DFT results

Our DFT code (r2SCAN) run on c-GaN with 10^15 cm⁻³ of Mg incorporated during growth (960 °C, anion share 0.8, 10^−1 bar hydrogen) and a subsequent anneal at 800 °C (remark: hydrogen from H2 or its compound with the anion, whichever gives it the lower chemical potential) finished: Fermi level at 300 K = 0.297 eV, acceptor level = 0.127 eV
Our DFT code (r2SCAN) run on sample of ZnO with 10^20.7 Li and 10^17.9 F dopant atoms per cubic centimeter that was grown at 1000 °C (anion share 0.9, hydrogen pressure 10^0 bar) before annealing at 900 °C (remark: hydrogen from H2 or its compound with the anion, whichever gives it the lower chemical potential) finished: Fermi level at 300 K = 0.00421 eV, acceptor level = 0.234 eV, log10 of the compensating charge per cm³ = 18.29, log10 of the solubility per cm³ = 20.82, supersaturation = -0.0317 eV
VASP (PBEsol with hybrid band edges) run on gallium-doped GeO2 with a dopant concentration of 10^15 cm⁻³, annealed at 750 °C after growth at 800 °C, an anion share of 1 and a hydrogen partial pressure of 10^−1 bar (remark: hydrogen from H2 or its compound with the anion, whichever gives it the lower chemical potential) finished: Fermi level at 300 K = 0.558 eV, acceptor level = 0.178 eV, log10 of the compensating charge per cm³ = 14.71, log10 of the solubility per cm³ = 17.96, supersaturation = -1.25 eV